Computed values

| Crystal | Symmetry | Functional | Computed layer band gap [eV] |
|---|---|---|---|
| K2CeI6 | No. 148 | HSE06 | 2.11 |
| SnGe6Te8 | R-3 | HSE06 | 0.46 |